Calculated properties

Formula; Case; Theory; Remark; net growth per cycle of ruthenium at a deposition temperature of 100 °C [atoms/nm²]; net growth per cycle of ruthenium at a deposition temperature of 200 °C [atoms/nm²]; net growth per cycle of ruthenium at a deposition temperature of 300 °C [atoms/nm²]; net growth per cycle of ruthenium at a deposition temperature of 400 °C [atoms/nm²]
NH₃-based thermal ALD of ruthenium from [Ru(η⁶-p-cymene)(η⁴-1,3-cyclohexadiene)] on Ru(0001); doses: 10 Pa for 2 s then 100 Pa for 10 s, with 5 s purges, chd: 1,3-cyclohexadiene, cymene: p-cymene; a mean-field microkinetic model on r2SCAN+rVV10//rev-vdW-DF2 (worse than guessing on published processes); "this model missed its lab check; the model has no sink for the precursor's carbon, so any that stays limits growth; no growth of Ru, with solid C favoured; that may be false, as this functional puts deposition too far uphill"; 0.00; 0.00; 0.00; 0.00